First-principles data

When the reaction butanal → C4H8O(H)* (in which the surface's Si-H bond parts, with what it took from the surface in brackets) on Si(100)-(2×1), with one H on each dimer atom (1.18 nm² cell, gas at 10 Pa) is calculated with transition-state theory on optB88-vdW//r2SCAN+rVV10 (remark: r2SCAN+rVV10 missed its lab check on sticking probabilities; with estimated vibrations), the log10 of the net rate per site in s⁻¹ at 150 °C, for this reaction in the absence of competing ones is -10.4, the log10 of the net rate per site in s⁻¹ at 250 °C, for this reaction in the absence of competing ones is -8.6, the log10 of the net rate per site in s⁻¹ at 350 °C, for this reaction in the absence of competing ones is -7.3 and the log10 of the net rate per site in s⁻¹ at 450 °C, for this reaction in the absence of competing ones is -6.4.